First-principles data

α-cristobalite SiO2(101) with 4.9 single silanols per nm², O atom (in C2HO3Ru; bonded to H and Ru; accepting an H bond from O) of the adsorbed product of the step O-Ru(C5H5)(CO)2* + H2O → O-Ru(OH)(CO)2* + CpH (earlier: RuCpEt(CO)2 binds at O-H and loses Et as C2H6), coverage 0.61 per nm²
functional: r²SCAN ΔSCF on r²SCAN+rVV10 geometries
remark: its lab check passed, but had no case like this; the product may have lower forms
binding energy Eb of the oxygen 1s level with respect to the vacuum level of the surface without adsorbates (calibrated to one measured line): 537.72 eV
EB(O 1s) − EB(substrate O 1s): -0.25 eV
O 1s XPS shift due to initial-state effects, measured from the substrate's own peak: 0.21 eV
relaxation contribution to the O 1s chemical shift with respect to the substrate peak: -0.46 eV

amorphous InGaZnO4 of low density (5.53 g/cm³), In atom (neighbours O at 2.08, 2.15, 2.17, 2.22, 2.31 and 2.32 Å; nearest metal Zn at 3.23 Å; 2.85 Å from the defect) at interstitial H (charge +1; as a hydroxyl; nearest metals Zn at 2.6 Å, In at 2.7 Å, In at 2.8 Å, Ga at 3.2 Å and Ga at 3.2 Å)
functional: DFT-r2SCAN
remark: not checked against measurements; a learned potential made the glass; includes a lasting rearrangement of the glass; without the cell's charged background, about 0.2 eV higher per unit of positive charge; with the core hole its sign may differ
In 1s BE shift (initial state only) vs. mean In BE of the defect-free film: 0.08 eV
initial-state ΔBE(In 1s) vs. the same atom without the defect: 0.47 eV